[r2SCAN] Ti₃WSi₄As₄ (space group P4mm, No. 99): V/N = 15.5 A^3/atom
[PBEsol] Hf₆Zr₈Pd₇ (space group I4/mmm, No. 139): mass per unit volume = 10.51 g/cc, decomposition energy (negative if stable) = 35 meV atom⁻¹, DOS at EF = 0.67 per eV per atom
[r2SCAN+U] Ca7Mn8SbTe8O48 (space group P1): heat of formation = -1.97 eV atom⁻¹
[r2SCAN+U] infinite-layer SrCuO₂ (space group P4/mmm, No. 123): mass per unit volume = 5.76 g/cc, decomposition energy (negative if stable) = 11 meV atom⁻¹; vs expt.: SrCuO2 (Cmcm): density = 5.32 g/cm³ (single crystal, X-ray density)
[r2SCAN+rVV10] K₂SbOF₅ (space group P3₁, No. 144): modulus of rigidity = 16 GPa, modulus of elasticity in tension = 41 GPa
[r2SCAN] Zr6Cu17Al7 (space group Fm-3m): bulk modulus K = 141 GPa
[RPBE] δ-tungsten mononitride, (0001) surface: adsorption energy of atomic hydrogen at the GGA-RPBE level = -0.41 eV
[r2SCAN+rVV10] La₂SnO₂S₃ (space group Pnma, No. 62): bulk modulus K = 72 GPa
[r2SCAN] Hf₅Ti₂N₈ (space group Immm, No. 71): V/N = 11.6 A^3/atom
[r2SCAN] SrRh₂O₄ (space group Pnma, No. 62): net spin moment = 0.00 μB per atom
[r2SCAN] ScHf₃Pt₄Sn₄ (space group P4̄3m, No. 215): V/N = 21.4 A^3/atom
[r2SCAN] NaSr₂YRu₄Si₄ (space group P4/mmm, No. 123): modulus of rigidity = 36 GPa, modulus of elasticity in tension = 85 GPa
[r2SCAN+U] FeGaV₂O₈ (space group C2/m, No. 12): net spin moment = 0.00 μB per atom
[r2SCAN] Zr₁₃Ta₃N₁₆ (space group Pm3̄m, No. 221): V/N = 11.8 A^3/atom
[r2SCAN] Ca2AuC8 (space group C2/m): bulk modulus K = 100 GPa
[r2SCAN] TaNi12In2Te2 (space group I4mm): mass per unit volume = 9.74 g/cc, decomposition energy (negative if stable) = 22 meV atom⁻¹, atomisation energy per atom = 4.47 eV atom⁻¹, DOS at EF = 0.34 per eV per atom